{"compound": "methylated amorphous SiO2 (a model of SiOCH), with 2.8 Si-CH3 and 1.4 OH per nm²", "system": "HfCl4 adsorbed on a full inhibitor layer of acetic acid (bound by AcOH + OH* → C2H3O2* + H2O; 0.7 per nm²), 1.45 nm² cell", "method": "transition-state theory on HSE06-D3(BJ)//r2SCAN+rVV10", "remark": "not checked against measurements; one patch of a glass that a learned potential made; the slab may have a lower form; with estimated vibrations", "Arrhenius parameter Ea of molecular desorption at 250 °C [eV]": 1.14, "log10(k_des/s⁻¹) for molecular desorption at 150 °C": 3.5, "log10(k_des/s⁻¹) for molecular desorption at 250 °C": 6.1, "log10(k_des/s⁻¹) for molecular desorption at 350 °C": 7.8}
{"compound": "bare W(110)", "system": "tetrakis(dimethylamido)hafnium adsorbed on a full inhibitor layer of butanoic acid (bound by nPrCOOH → C4H7O* + O* + ½ H2; 4.0 per nm²), 1.48 nm² cell", "method": "transition-state theory on r2SCAN+rVV10", "remark": "not checked against measurements; with estimated vibrations", "Arrhenius parameter Ea of molecular desorption at 250 °C [eV]": 0.87, "log10 of the prefactor of molecular desorption in s⁻¹ at 250 °C": 19.1, "log10(k_des/s⁻¹) for molecular desorption at 150 °C": 8.8, "log10(k_des/s⁻¹) for molecular desorption at 250 °C": 10.8, "log10(k_des/s⁻¹) for molecular desorption at 350 °C": 12.1}
{"compound": "amorphous Si₃N₄ surface with 4.3 NH₂ nm⁻² and 4.3 NH nm⁻²", "system": "RuO4 adsorbed on a full inhibitor layer of 2,2,6,6-tetramethyl-3,5-heptanedione (enol) (bound by Hthd + NH2* → C11H19O2* + NH3; 1.7 per nm²), less one molecule per cell,, 1.16 nm² supercell", "method": "transition-state theory on rev-vdW-DF2//r2SCAN+rVV10", "remark": "not checked against measurements; one patch of a glass that a learned potential made; the reference layer relaxed to a lower form; the slab has a lower form; with estimated vibrations", "Arrhenius parameter Ea of molecular desorption at 250 °C [eV]": 0.55, "log10(k_des/s⁻¹) for molecular desorption at 150 °C": 8.8, "log10(k_des/s⁻¹) for molecular desorption at 250 °C": 10.1, "log10(k_des/s⁻¹) for molecular desorption at 350 °C": 10.9}
{"compound": "bare (100) face of TiN", "system": "Mo(C6H6)2 adsorbed on a full inhibitor layer of acetylacetone (enol) (bound by Hacac → C5H7O2* + ½ H2; 3.4 per nm²), 1.78 nm² supercell", "method": "transition-state theory on optB88-vdW//r2SCAN+rVV10", "remark": "not checked against measurements; a structure isn't fully relaxed; its electronic state is in doubt; with estimated vibrations", "Arrhenius parameter Ea of molecular desorption at 250 °C [eV]": 0.63, "log10(k_des/s⁻¹) for molecular desorption at 150 °C": 9.0, "log10(k_des/s⁻¹) for molecular desorption at 250 °C": 10.4, "log10(k_des/s⁻¹) for molecular desorption at 350 °C": 11.4}
{"compound": "a-Al₂O₃ (7.2 OH/nm²)", "system": "MoCl5 adsorbed on a full inhibitor layer of CF3C2H4SH (bound by CF3C2H4SH + OH* → C3H4SF3* + H2O; 2.7 per nm²), less one molecule per cell,, 1.11 nm² supercell", "method": "transition-state theory on rev-vdW-DF2//r2SCAN+rVV10", "remark": "not checked against measurements; one patch of a glass that a learned potential made; the slab has a lower form; with estimated vibrations", "Arrhenius parameter Ea of molecular desorption at 400 °C [eV]": 1.66, "log10(k_des/s⁻¹) for molecular desorption at 250 °C": 3.4, "log10(k_des/s⁻¹) for molecular desorption at 400 °C": 7.0, "log10(k_des/s⁻¹) for molecular desorption at 550 °C": 9.2}
{"compound": "Ru (0001), bare", "system": "dichlorobis(cyclopentadienyl)hafnium adsorbed on a full inhibitor layer of bis(dimethylamino)dimethylsilane (bound by SiMe2(NMe2)2 → SiC6H17N2* + ½ H2; 1.9 per nm²), less one molecule per cell,, 1.57 nm² supercell", "method": "transition-state theory on optB88-vdW//r2SCAN+rVV10", "remark": "not checked against measurements; with estimated vibrations", "Arrhenius parameter Ea of molecular desorption at 250 °C [eV]": 1.37, "log10(k_des/s⁻¹) for molecular desorption at 150 °C": 2.9, "log10(k_des/s⁻¹) for molecular desorption at 250 °C": 6.0, "log10(k_des/s⁻¹) for molecular desorption at 350 °C": 8.1}